First-principles data

According to PBEsol at r2SCAN's lattice, a pair made of H in an interstitial position and H in an interstitial position in ZB InP (charge state 0, D2d symmetry) has a H-H bond distance at the defect in a 64-site cell with one k-point of 0.777 Å.

At the r2SCAN+rVV10 level, Tb-doped monoclinic Hf0.5Zr0.5O2 (P21/c) with Tb on 6.25% of cation sites and charge-compensating vacancies on 1.56% of O sites (zero pressure, one Hf15Zr15Tb2O63 SQS) (remark: not checked against measurements) shows an energy relative to the polar o-phase (Pca2_1) of -26.4 meV per formula unit.

At the RPBE//rev-vdW-DF2 level, SiH2Cl2* → SiH2Cl* + Cl* on the Si-terminated tetragonal WSi2(112) surface with 4.8 CH3/nm² preadsorbed (in-plane cell area 1.24 nm²) (remark: the barrier may be too high, as the path starts above the reactants' lowest state; the layer rearranges into a higher form than its reference, and a lower one may exist) shows an ETS relative to the gas-phase reactant of 2.61 eV and a difference in gas-referenced transition-state energy between the covered and clean surfaces (covered − clean) of 1.83 eV.

At the ωB97X-D3(BJ) level, the transition state of the gas-phase protolysis MoHCp(CO)3 + HCl → MoCpCl(CO)3 + H2 (singlet path) shows a r_Mo–H (breaking bond) of 2.16 Å, a Mayer bond order of the breaking Mo–H bond of 0.17, a r_H–Cl (breaking bond) of 1.94 Å, a Mayer bond order of the breaking H–Cl bond of 0.14, a length of the forming Mo–Cl bond of 3.03 Å and a Mo–Cl Mayer bond order (forming bond) of 0.42.

At the r2SCAN ΔSCF level, a hydroxyl's O at interstitial H (charge +1) in amorphous In-Ga-O with In:Ga = 1:5 (remark: a learned potential made the glass; without the cell's charged background, about 0.2 eV higher per unit of positive charge; some sites include a lasting rearrangement of the glass) shows an O 1s core-level binding energy shift relative to the O average in the defect-free film, averaged over the 4 sites bonded to 1 In and 2 Ga of 1.41 eV.

At the r2SCAN meta-GGA level, hexagonal ZnO (P63mc) in which B substitutes for 1.39% of the Zn (dopant concentration 5.9×10²⁰ cm⁻³) (periodic dopants in charge state q = 0, undoped lattice parameters from r2SCAN, w/o SOC) (remark: the same calculation in HSE06 missed its lab check) shows a computed shift in band-gap energy when the undoped host is given as many electrons, balanced by a uniform positive background charge of -0.012 eV, an upward shift of the absorption onset energy (pristine host, same electron density, uniform neutralising background) of 0.947 eV, an optical effective mass for the same electron doping modelled by a uniform neutralising background instead of dopants of 0.395 mₑ and a Drude plasma frequency of the pristine host with the same electron concentration and a uniform compensating background of 1.43 eV.

According to HSE06 ΔSCF, an O atom (bonded to 4 Al at 1.75 to 2.22 Å; 3.0 Å from the defect's centre; 2.2 Å into the amorphous Al2O3 from the interface) at an O vacancy (charge +2; 3.0 Å into the amorphous Al2O3 from the interface) in a stack of amorphous ZrO2 on amorphous Al2O3 (remark: atoms' shifts narrowly missed their lab check; one small model of the interface; includes a wider rearrangement of the stack; includes this model's interface dipole) has an O 1s BE shift (reference: mean peak position inside the amorphous ZrO2, defect absent) of 2.06 eV.

According to RPBE//rev-vdW-DF2, the reaction SiH3N(CH3)2* → SiH2N(CH3)2* + H* on Si-terminated MnP-type RhSi(011) (axes b < a < c) precovered with 3.8 CH2CHCH2 per nm² (in-plane cell area 1.58 nm²) (remark: the layer has a lower arrangement that the search missed; the layer rearranges into a higher form than its reference, and a lower one may exist) has a difference in gas-referenced transition-state energy between the covered and clean surfaces (covered − clean) of 0.85 eV.

At the r2SCAN meta-GGA level, Zn substituting for Hf near the a-HfO2/a-InGaZnO4 interface (at a depth of 5.5 Å in amorphous HfO2 from interface 2, 7-fold coordinated by O) (remark: one site in one model; a metastable level in HSE06; involves a charge at which the stack's own anions bond to each other; the same calculation in HSE06 missed its lab check) shows a thermodynamic charge-state transition energy (0/-1) measured from the valence band top of amorphous InGaZnO4 of 1.05 eV.

According to r2SCAN (VASP), manganese replacing indium at the intrinsic stacking fault on the (111) plane in InAs (F-43m, No. 216) (net charge -1, measured from its energy in the bulk on whichever side of the polar fault is lower in energy) (remark: not checked against measurements; uncertain by about 0.005 eV from the potential step across the fault) has a site energy at 0.4 Å from the fault center toward the cation face (hexagonal stacking) of 0.019 eV, an E_site (hexagonal stacking, 3.1 Å from the fault midplane toward the anion face) of -0.001 eV, a relative energy of the site with local cubic stacking 4.0 Å from the fault midplane on the cation-face side of 0.032 eV and a relative energy of the site with local cubic stacking 11.1 Å from the fault midplane on the cation-face side of 0.028 eV.

At the r2SCAN + one-dimensional multiphonon theory with HSE06 coupling level, a pair made of Zr on the Ga site and a Ga vacancy in monoclinic Ga2O3 (Ga sites with 4 O at avg. 1.84 Å and 6 O at avg. 2.00 Å, spin moment 1 μB for charge -1 and 0 μB for charge -2, metastable state at charges -1 and -2) (remark: one charge is never the lowest (negative U); such values missed their lab check badly, and real capture can be far faster) shows a direct multiphonon electron capture cross-section at 300 K, charge state -1 of 1.7e-18 cm².

According to G0W0@ωB97X-D3(BJ)//ωB97X-D3(BJ), gaseous Zn(SiH3)2 (name: bis(silyl)zinc) has a binding energy of occupied level 1 counted down from the HOMO, degenerate levels counted once of 8.9 eV.

According to PBEsol on r2SCAN geometries, Pd on the Si site in ZrSi2 (Cmcm, No. 63) (lowest-energy inequivalent site) (remark: not checked against measurements) has a defect formation energy of dissolved Pd, chemical potentials fixed by bulk Pd and bulk Si of -0.52 eV.

According to HSE06-D3(BJ)//r2SCAN+rVV10, the reaction N-H* + SiH2(NEt2)2 → N-SiH2(NEt2)* + HNEt2 (first ligand exchange) on NH2/H-terminated AlN(10-10) (one NH2 per surface Al, one H per surface N) (in-plane supercell area of 0.93 nm²) (remark: not checked against measurements) has an E(pre-reaction complex) − E(surface) − E(gas-phase reactant) of -0.88 eV, a final-state energy with the by-product desorbed, referenced to the isolated reactants of -0.40 eV, a reaction energy from separated reactants to separated products at the most favorable site found of -0.61 eV, a ΔE (separated reactants → adsorbed products, before desorption) of -0.96 eV and an energy of desorption of the volatile reaction product of 0.56 eV.

At the r2SCAN+rVV10//rev-vdW-DF2 level, Al(N(CH3)2)3 adsorbed on Al-terminated θ-CuAl2(001) precovered with 21.9 Cu per nm² (in-plane cell area 1.83 nm²) (remark: the same calculation in rev-vdW-DF2 missed its lab check on clean surfaces; the surface itself rearranges; the layer has a lower arrangement that the search missed; the layer is metastable) shows an energy of adsorption (negative = exothermic) of -3.57 eV and a change in E_ads with respect to the pristine surface (positive = less strongly bound) of -0.66 eV.

According to DD-r2SCAN, Co on the Ga site in GaSb-I (energetically preferred configuration in each charge state) (remark: not checked against measurements) has a one third of the trace of the isotropic elastic dipole tensor, Tr(P)/3, in the -1 charge state with the Fermi energy at the valence-band edge (positive if the defect expands the lattice) of -2.1 eV.

According to HSE06 on r2SCAN geometries, a Zn atom (bonded to 3 O and 1 H; to 4 O without the defect; 1.84 Å from the defect) at an O vacancy holding one H (charge +1; as H on metal; the missing O was bonded to 1 Ga and 3 Zn; nearest metals Ga at 1.8 Å, Zn at 2.3 Å, Zn at 2.4 Å, Zn at 2.5 Å and Zn at 3.6 Å) in amorphous Ga-Zn-O with Ga:Zn = 1:2 (remark: such values missed their lab check; a learned potential made the glass; the sign means little, as η is near 1) has a ⁶⁷Zn C_Q of -27.0 MHz.

At the r2SCAN with HSE06 band edges level, Cd on the Zn site in cubic ZnS (at the chemical-potential limit giving the lowest formation energy, Δμ(Cd) = -1.62 eV, Δμ(Zn) = -1.97 eV (elemental references)) (remark: not checked against measurements) shows a formation energy (charge 0, Fermi level at VBM) of 0.17 eV and an E_form (EF at midgap) of 0.17 eV.

According to transition-state theory with Eckart tunneling on ωB97M-V//ωB97X-D3(BJ), the gas-phase protolysis RhCl(PF3)2 + (CH3)2NNH2 → Rh(CH3N(CH3)NH)(PF3)2 + HCl (remark: this method missed its lab check on rates; overstated, as the saddle lies below the reactants; the pair may be trapped as a complex) has a log10 of the reaction efficiency k/k_coll at 100 °C in the high-pressure limit of -0.7, a log10 of the reaction efficiency k/k_coll at 200 °C in the high-pressure limit of -1.9, a log10 of the reaction efficiency k/k_coll at 300 °C in the high-pressure limit of -2.8 and a log10 of the reaction efficiency k/k_coll at 400 °C in the high-pressure limit of -3.4.

At the r2SCAN+rVV10 level, a surface Ge atom (bonded to 3 Ge, and to Mg of the adsorbate; 0.1 Å above the adsorbate-free surface's top heavy atom) beside the adsorbed product of the step Ge-H* + MgCp2 → Ge-Mg(C5H5)* + CpH on (2×1)-reconstructed Ge(100) surface with each dimer atom capped by one H (coverage = 0.78/nm2) (remark: the product may have lower forms) shows a shortest Ge–Ge bond length of 2.46 Å, a largest bond length d(Ge–Ge) of 2.52 Å and a distance from surface Ge to the bonded Mg atom of the adsorbate of 2.56 Å.

At the RPBE//rev-vdW-DF2 level, the surface reaction Ni(CH2CHCH2)2* → Ni(CH2CHCH2)(CH2CCH2)* + H* on silicon-terminated NiSi2(111) precovered with 5.2 CH2CHCH2/nm² (in-plane cell area 1.15 nm²) (remark: the layer has a lower arrangement that the search missed; the surface itself rearranges; the search may have missed a lower arrangement of the layer) shows an ETS relative to the gas-phase reactant of 4.07 eV.

According to rev-vdW-DF2, the reaction acac* + NH3* → Hacac* + NH2* on Rh(100) (Hacac: acetylacetone (enol), acac: acetylacetonate) (remark: this method missed its lab check) has an activation barrier with respect to the separately adsorbed reactants of 0.72 eV.

According to r2SCAN+rVV10, the band of the O-H stretch of hydrogen-bonded OH bonded to Si (the higher in wavenumber of 2 such; one mode per cell) at the reacting site after the step O-H* + O-Ru(C5H5)* → (O)2Ru* + CpH (earlier: RuCp2 binds at O-H and loses Cp as CpH) on amorphous SiO2 slab bearing 4.1 OH per square nanometer of surface (in-plane cell area of 1.5 nm²) (remark: not checked against measurements; one small patch, and a learned potential made the glass; the product may have lower forms) has an out-of-plane IR intensity per cell of 2.0 km/mol.

According to HSE06 on r2SCAN geometries, a Ga atom (bonded to 4 O; 3.70 Å from the defect) at interstitial H (charge -1; as a hydroxyl; nearest metals Ga at 2.5 Å, In at 2.7 Å, Ga at 2.8 Å, Ga at 3.0 Å and In at 3.1 Å) in amorphous In-Ga-O with In:Ga = 1:2 (remark: such values missed their lab check; a learned potential made the glass; metals trap two of the electrons, and in HSE06 such forms are almost never as stable as charge +1; the sign means little, as η is near 1) has a ⁷¹Ga C_Q of -24.9 MHz.

At the r2SCAN ΔSCF on r2SCAN+rVV10 geometries level, an N atom (bonded to 2 C and Zr; one of 2 alike) of intact adsorbed Zr(NMe2)4 on hydroxylated monoclinic ZrO2(-111) surface (4.5 bridging OH/nm²) (coverage = 0.75/nm2) (remark: its lab check passed, but had no case like this; a bond of the surface opens) shows a N 1s core-level binding energy (CLBE, from the surface's pre-adsorption vacuum level, aligned to one measured peak) of 402.26 eV.

At the DD-PBE0 on HSE06 geometries level, a pair made of Ga on the Mg site and Ti on the Mg site in B1 MgO (charge -1, spin 1, about C2v symmetry, nucleus: O with 5 Mg at 1.97 to 2.15 Å, 3.63 Å from the atom with the most spin, mean of 2 alike) shows a ¹⁷O Fermi contact term of 0.82 MHz, an A_dip(¹⁷O) (A∥ = A_iso + 2A_dip) of -0.67 MHz, a CQ(¹⁷O) of 0.92 MHz and a Voronoi spin population of the atom of 0.002 electrons.

According to rev-vdW-DF2, an ordered monolayer of the aminosilane C8H21NSi (O-H* + R-SiMe2(NMe2) → O-SiMe2R* + HNMe2, R = butyl) on fully OH-capped 4H-SiC(0001) surface, one OH per topmost Si (coverage 2.04 molecules nm⁻², 1 per surface cell) (remark: not checked against measurements; on the hexagonally stacked one of this polytype's two terraces) has an energy of reaction per attached molecule starting from the unfunctionalised substrate and the gas (negative if downhill) of -0.56 eV and an area-normalized reaction energy with respect to the uncoated substrate and the vapor (negative values favorable) of -1.1 eV/nm².

At the GGA-PBEsol level, Al diffusion along the Σ7 (321)[-111] symmetric tilt grain boundary in bcc Mo (remark: the same calculation in r2SCAN missed its lab check) shows an activation energy for diffusion along [-111] (including any defect formation energy) of 1.82 eV, an activation energy for diffusion along [1-45] (including any defect formation energy) of 3.40 eV, a change in diffusion activation energy from bulk to boundary (direction of lowest activation energy) of -2.45 eV and an effective boundary activation energy with segregation, Qgb + E_seg, minus the bulk activation energy (lowest-Q direction) of -2.79 eV.

According to rev-vdW-DF2, a single nickel atom supported on bare α-Al2O3(0001) (remark: the same calculation in r2SCAN+rVV10 missed its lab check on barriers; relaxed in another spin state, of nearly the same energy; functionals disagree on its spin) has an adatom migration barrier for hopping in the most favourable direction of 0.393 eV.

According to HSE06 hybrid DFT, a pair made of F on the O site and Si on the Hf site in HfZrO4 (Pc, No. 7) (polar orthorhombic phase, Hf and Zr in alternate (001) planes, charge 0, spin 1/2, on the O site with 2 Hf and 1 Zr at a mean 2.11 Å, about C1 symmetry, nucleus: O with 1 Si at 1.72 Å, 2 Zr at 2.28 to 2.30 Å and 1 Hf at 2.34 Å, 1.72 Å from the atom with the most spin) (remark: this charge is never the stable one) has a ¹⁷O principal hyperfine coupling constant (smallest in magnitude) of -51.2 MHz, an intermediate-magnitude principal value of the ¹⁷O hyperfine tensor of -51.4 MHz, a largest-magnitude principal value of the ¹⁷O hyperfine tensor of -75.1 MHz and a core spin-polarisation contribution to A_iso(¹⁷O) of 5.30 MHz.

According to r2SCAN+rVV10, a surface Ir atom (bonded to 9 Ir, and to Ir of the adsorbate; 1.2 Å below the adsorbate-free surface's top heavy atom; one of 3 alike) beside intact adsorbed (1,3-cyclohexadiene)(methylcyclopentadienyl)iridium on 0.25 ML O(fcc)/Ir(111)-(2×2) (coverage = 0.98/nm2) (remark: partly dissociated, with a bond stretched by over 18%; a bond of the surface opens) has a shortest Ir–Ir bond length of 2.63 Å, a largest bond length d(Ir–Ir) of 2.75 Å and a d(Ir–Ir) to the adsorbate of 2.70 Å.

According to r2SCAN ΔSCF on r2SCAN+rVV10 geometries, an N atom (in H8NSi3; bonded to 3 Si) of reacted trisilylamine (split into H8NSi3 (on Cu and O) and H (on Cu)) on bare, unpassivated (111) Cu2O (coverage = 0.81/nm2) (remark: its lab check passed, but had no case like this; another termination may be more stable; the surface is metastable, as it has a lower form; other products may be lower) has a N 1s core-level binding energy (CLBE, from the surface's pre-adsorption vacuum level, aligned to one measured peak) of 403.24 eV.